Simulation summary

Hf2N2S in P-3m1 by r2SCAN, on the structure from HSE06 → high-frequency dielectric constant calculated with r2SCAN 7.92
Cu2Hg(CN)4 in #1 by r2SCAN, on the structure from r2SCAN+rVV10 → high-frequency dielectric constant calculated with r2SCAN 4.05
AuCl in #67 by r2SCAN, on the structure from r2SCAN+D4 → high-frequency dielectric constant calculated with r2SCAN 4.87
defect chalcopyrite CdGa2Se4 by r2SCAN, on the structure from HSEsol → high-frequency dielectric constant calculated with r2SCAN 6.60; vs experiment: electronic permittivity 6.2 (along c)
ZrTaN3 in #62 by r2SCAN, on the structure from r2SCAN → high-frequency dielectric constant calculated with r2SCAN 11.55
PtBrCl in #2 by r2SCAN, on the structure from r2SCAN+rVV10 → high-frequency dielectric constant calculated with r2SCAN 5.94
Na2S in #62 by r2SCAN, on the structure from r2SCAN → high-frequency dielectric constant calculated with r2SCAN 3.53
LiCaC2N in #8 by r2SCAN, on the structure from r2SCAN → high-frequency dielectric constant calculated with r2SCAN 4.37
CaZn2N2 in P-3m1 by r2SCAN, on the structure from HSE06 → high-frequency dielectric constant calculated with r2SCAN 7.01
Ag2Cd(CN)4 in #10 by r2SCAN, on the structure from r2SCAN → high-frequency dielectric constant calculated with r2SCAN 3.32
LiBe(CO3)F in R3 by r2SCAN, on the structure from HSE06 → high-frequency dielectric constant calculated with r2SCAN 2.01
Be4In5Ir3S16 in #2 by r2SCAN, on the structure from r2SCANh → high-frequency dielectric constant calculated with r2SCAN 8.08